Simulation summary

Q: What does LDA give for the (11-20) surface of rhombohedral MnFe3Ni [R3m] (6.1 Å thin film) (remark: doubtful)?
A: The electronic density of states near the Fermi level (within about 0.2 eV) is 1.411 states/eV per atom, the spin polarisation near the Fermi level is -17.04 % and the largest local magnetic moment (spin contribution) is 3.171 Bohr magnetons.

Q: What does PBEsol give for the (10-10) surface of hexagonal Au5Cu [P-62m] (17.0 Å thin film)?
A: The electronic density of states near the Fermi level (within about 0.2 eV) is 0.306 states/eV per atom.

Task: estimate the r2SCAN result for the (001) surface of tetragonal Hf2Ir [I4/mmm] (5.2 Å thin film).
Answer: electronic density of states near the Fermi level (within about 0.2 eV) 0.779 states/eV per atom

Q: What does PBEsol give for the (001) surface of cubic Mn4GeS8 [F-43m] (4.6 Å thin film)?
A: The electronic density of states near the Fermi level (within about 0.2 eV) is 0.289 states/eV per atom, the spin polarisation near the Fermi level is -7.50 % and the largest local magnetic moment (spin contribution) is 1.348 Bohr magnetons.

Q: What does r2SCAN give for the (110) surface of TaFe [Pm-3m] (4.3 Å film)?
A: The electronic density of states near the Fermi level (within about 0.2 eV) is 0.911 states/eV per atom, the spin polarisation near the Fermi level is -22.36 % and the largest local magnetic moment (spin contribution) is 1.225 Bohr magnetons.

Q: What does r²SCAN+SOC give for the (0001) surface of Pd2SnSe3 [P-3m1] (15.0 Å film)?
A: The electronic density of states near the Fermi level (within about 0.2 eV) is 0.525 states/eV per atom.

Q: What does PBEsol give for the (11-20) surface of TiCoSi4 [R-3m] (9.0 Å film)?
A: The electronic density of states near the Fermi level (within about 0.2 eV) is 0.549 states/eV per atom.

Q: What does PBEsol give for tetragonal Hf2ZnIn [P4/mmm]?
A: The electronic density of states near the Fermi level (within about 0.2 eV) is 0.837 states/eV per atom, the modulus of rigidity (Hill average) is 50.55 GPa, the E_VRH is 132.2 GPa, the elastic tensor component C11 is 164.8 GPa, the elastic tensor component C12 is 87.56 GPa and the elastic tensor component C13 is 93.14 GPa.

Q: What does HSE06 give for the (10-11) surface of rhombohedral Pt4Ag [R-3m] (7.2 Å thin film)?
A: The electronic density of states near the Fermi level (within about 0.2 eV) is 0.760 states/eV per atom.

Q: What does HSEsol give for the (11-20) surface of rhombohedral Ca4Mg3 [R-3] (14.9 Å thin film)?
A: The electronic density of states near the Fermi level (within about 0.2 eV) is 0.779 states/eV per atom.

Task: estimate the r2SCAN result for the (100) surface of tetragonal Ir3Zn [I4/mmm] (3.8 Å thin film).
Answer: electronic density of states near the Fermi level (within about 0.2 eV) 0.849 states/eV per atom

Task: estimate the HSEsol result for rhombohedral Ba2PtAl [R3m].
Answer: electronic density of states near the Fermi level (within about 0.2 eV) 0.876 states/eV per atom

Task: estimate the HISS+SOC result for the (101) surface of tetragonal MgLa2N2 [I4/mmm] (10.8 Å thin film).
Answer: electronic density of states near the Fermi level (within about 0.2 eV) 0.379 states/eV per atom

Task: estimate the SG4 result for Sc2Ni6Si [P-3m1].
Answer: electronic density of states near the Fermi level (within about 0.2 eV) 0.557 states/eV per atom

Q: What does PBEsol give for the (100) surface of orthorhombic HfMoGe [Pnma] (3.5 Å thin film)?
A: The electronic density of states near the Fermi level (within about 0.2 eV) is 1.012 states/eV per atom.

Q: What does HSE06 give for the (110) surface of tetragonal Mn2CoZn [P4mm] (4.0 Å thin film)?
A: The electronic density of states near the Fermi level (within about 0.2 eV) is 0.372 states/eV per atom, the spin polarisation near the Fermi level is -27.15 % and the largest local magnetic moment (spin contribution) is 3.940 Bohr magnetons.

Q: What does rev-vdW-DF2 give for the (110) surface of cubic MgAg2Cu [Fm-3m] (11.1 Å thin film)?
A: The electronic density of states near the Fermi level (within about 0.2 eV) is 0.325 states/eV per atom.

Task: estimate the PBEsol result for the (110) surface of SrMg2Au [Cmcm] (12.3 Å film).
Answer: electronic density of states near the Fermi level (within about 0.2 eV) 0.714 states/eV per atom

Q: What does r2SCAN give for the (100) surface of tetragonal TaAl [I41/amd] (9.8 Å thin film)?
A: The electronic density of states near the Fermi level (within about 0.2 eV) is 0.678 states/eV per atom.

Task: estimate the HSE06 result for the (110) surface of tetragonal Sc3HfCu2 [P4/mmm] (4.5 Å thin film).
Answer: electronic density of states near the Fermi level (within about 0.2 eV) 0.829 states/eV per atom

Q: What does HSE06 give for the (110) surface of monoclinic Zr6C3N2 [C2/m] (14.1 Å thin film)?
A: The electronic density of states near the Fermi level (within about 0.2 eV) is 0.315 states/eV per atom.

Task: estimate the BEEF-vdW result for the (110) surface of tetragonal RhPdZnAl [P4mm] (8.5 Å thin film).
Answer: electronic density of states near the Fermi level (within about 0.2 eV) 0.351 states/eV per atom

Q: What does r2SCAN give for the (100) surface of Cu3Al5 [C2/m] (13.9 Å film) (remark: doubtful)?
A: The electronic density of states near the Fermi level (within about 0.2 eV) is 0.334 states/eV per atom.

Task: estimate the PBEsol result for the (11-20) surface of rhombohedral BaAgZn2 [R3m] (4.5 Å thin film).
Answer: electronic density of states near the Fermi level (within about 0.2 eV) 0.941 states/eV per atom

Task: estimate the LDA result for HfZr2Se3Te3 [Cm].
Answer: electronic density of states near the Fermi level (within about 0.2 eV) 0.205 states/eV per atom

Task: estimate the LDA result for the (001) surface of orthorhombic YNi2Zn [Pmma] (6.5 Å thin film).
Answer: electronic density of states near the Fermi level (within about 0.2 eV) 0.626 states/eV per atom

Q: What does r²SCAN+SOC give for the (100) surface of tetragonal BaGa4 [I4/mmm] (11.3 Å thin film) (remark: doubtful)?
A: The electronic density of states near the Fermi level (within about 0.2 eV) is 0.467 states/eV per atom.

Task: estimate the r²SCAN+D3(BJ) result for the (100) surface of H2V2O5 [C2/m] (17.9 Å film).
Answer: electronic density of states near the Fermi level (within about 0.2 eV) 0.329 states/eV per atom, spin polarisation near the Fermi level 100 % and largest local magnetic moment (spin contribution) 1.063 Bohr magnetons

Task: estimate the MS-PBEl result for the (0001) surface of hexagonal Li2ZnSi [P63/mmc] (8.1 Å thin film).
Answer: electronic density of states near the Fermi level (within about 0.2 eV) 0.105 states/eV per atom

Q: What does r2SCAN give for the (100) surface of tetragonal Ca6GaAl [I4/mmm] (7.9 Å thin film) (remark: doubtful)?
A: The electronic density of states near the Fermi level (within about 0.2 eV) is 0.882 states/eV per atom.

Q: What does PBEsol give for the (110) surface of cubic MgYCu2 [Fm-3m] (4.6 Å thin film) (remark: doubtful)?
A: The electronic density of states near the Fermi level (within about 0.2 eV) is 1.016 states/eV per atom.

Q: What does LDA give for the (10-11) surface of hexagonal LaC8 [P6/mmm] (12.7 Å thin film)?
A: The electronic density of states near the Fermi level (within about 0.2 eV) is 0.182 states/eV per atom.